{"formula": "bixbyite In₂O₃", "sg": "Ia3̄, #206", "case": "nitrogen on the oxygen site complexed with zinc on the indium site, charge -1, spin 1/2, on the In site with 6 O at a mean 2.19 Å, about C1 symmetry, nucleus: In with 1 N at 2.16 Å and 5 O at 2.18 to 2.24 Å, 2.16 Å from the atom with the most spin", "xc": "DD-PBE0 on HSE06 geometries", "remark": "the isotropic part lacks core polarization", "Fermi contact hyperfine parameter a of ¹¹⁵In [MHz]": -194, "¹¹⁵In dipolar hyperfine coupling T (A∥ = A_iso + 2T) [MHz]": -3.18}
{"formula": "cubic InP", "sg": "F4̄3m, #216", "case": "phosphorus-on-indium antisite, charge +1, spin 1/2, about C3v symmetry, nucleus: In with 4 P at 2.55 to 2.57 Å, 2.57 Å from the atom with the most spin, mean of 3 alike", "xc": "PBEsol on HSE06 geometries", "remark": "its structure isn't quite that of the measured centre; rough, as it's sensitive to the k-mesh; the isotropic part lacks core polarization", "Fermi contact hyperfine parameter a of ¹¹⁵In [MHz]": 17.7, "¹¹⁵In dipolar hyperfine coupling T (A∥ = A_iso + 2T) [MHz]": 4.61}